Simulation summary

amorphous SiO2 with 4.1 OH per nm², RuO4 adsorbed on a full inhibitor layer of trimethoxy(propyl)silane (bound by Si(nPr)(OMe)3 + H* → SiC5H13O2* + CH4O; 2.8 per nm²), 1.45 nm² cell; transition-state theory on optB88-vdW//r²SCAN+rVV10 (remark: not checked against measurements; one patch of a glass that a learned potential made; the slab has a lower form; with estimated vibrations); Arrhenius parameter Ea of molecular desorption at 250 °C 0.33 eV; log10[k_des,mol (s⁻¹)] at 150 °C 11.4; log10[k_des,mol (s⁻¹)] at 250 °C 12.2; log10[k_des,mol (s⁻¹)] at 350 °C 12.7
amorphous Si3N4 with 4.3 NH2 and 4.3 NH per nm², Mo(CO)6 adsorbed, 1.16 nm² cell; transition-state theory on HSE06-D3(BJ)//r²SCAN+rVV10 (remark: not checked against measurements; one patch of a glass that a learned potential made; the slab has a lower form); Arrhenius parameter Ea of molecular desorption at 250 °C 0.56 eV; log10[k_des,mol (s⁻¹)] at 150 °C 10.1; log10[k_des,mol (s⁻¹)] at 250 °C 11.4; log10[k_des,mol (s⁻¹)] at 350 °C 12.3; log10[k_des,mol (s⁻¹)] at 450 °C 12.9